First-principles data

When Al₄YLa (space group I-4m2, No. 119) is calculated with LDA (remark: doubtful: it includes the strain energy of another functional's geometry), the energy of mixing from YAl2 and LaAl2 in the Fd-3m structure is 26.34 meV/atom.